{"formula": "melt-quenched amorphous Si₀.₅₃La₀.₄₇O₁.₇₆₅", "xc": "a learned potential", "density [g/cc]": 4.396, "total atomic number density [atoms/nm³]": 67.521, "average coordination number of the cations": 5.540}
{"formula": "melt-quenched amorphous AlLaLuOxNy (Al:La:Lu = 57:34:9, O:N = 83:17)", "xc": "r2SCAN+rVV10", "remark": "a learned potential made the glass", "density [g/cc]": 5.083, "E-modulus [GPa]": 112.430, "average coordination number of the cations": 5.203, "average distance between bonded atoms [Å]": 2.164, "formation energy relative to the pure elements [eV atom⁻¹]": -3.086}
{"formula": "melt-quenched amorphous SiLaAlOxNy (Si:La:Al = 81:14:5, O:N = 44:56)", "xc": "r2SCAN+rVV10", "remark": "a learned potential made the glass", "density [g/cc]": 3.50}
{"formula": "amorphous La51Si36Al13 oxynitride with 20% N", "xc": "a learned potential", "density [g/cc]": 4.857, "total atomic number density [atoms/nm³]": 68.254, "average coordination number of the cations": 5.625}
{"formula": "melt-quenched amorphous In₀.₁₅Ge₀.₁₅Te₀.₇", "xc": "r2SCAN+rVV10", "remark": "a learned potential made the glass", "density [g/cc]": 5.61}
{"formula": "a-Zr₀.₆₂W₀.₃₈", "xc": "r2SCAN", "remark": "a learned potential made the glass", "density [g/cc]": 10.3}
{"formula": "melt-quenched amorphous Zr₀.₅Bi₀.₄Ti₀.₁O₁.₈", "xc": "r2SCAN+rVV10", "remark": "a learned potential made the glass", "density [g/cc]": 6.81}
{"formula": "melt-quenched amorphous Hf₀.₈₅Al₀.₁₅O₁.₉₂₅", "xc": "r2SCAN+rVV10", "remark": "a learned potential made the glass", "density [g/cc]": 8.78}
{"formula": "melt-quenched amorphous SiBAlOxNy (Si:B:Al = 39:35:26, O:N = 62:38)", "xc": "r2SCAN+rVV10", "remark": "a learned potential made the glass", "density [g/cc]": 2.581, "E-modulus [GPa]": 119.439, "average coordination number of the cations": 3.704, "average distance between bonded atoms [Å]": 1.646, "formation energy relative to the pure elements [eV atom⁻¹]": -2.113}
{"formula": "melt-quenched amorphous Sn₀.₀₇Te₀.₆₂S₀.₃₁", "xc": "r2SCAN+rVV10", "remark": "a learned potential made the glass", "density [g/cc]": 4.96}
{"formula": "melt-quenched amorphous Ge₀.₃₂Sb₀.₃₄Te₀.₃₄", "xc": "r2SCAN+rVV10", "remark": "a learned potential made the glass", "density [g/cc]": 5.728, "E-modulus [GPa]": 31.040, "average CN": 3.057, "average distance between bonded atoms [Å]": 2.738, "formation energy relative to the pure elements [eV atom⁻¹]": 0.092}
{"formula": "a-Fe₀.₆₁Cu₀.₁B₀.₂₉", "xc": "r2SCAN", "remark": "a learned potential made the glass", "density [g/cc]": 7.30}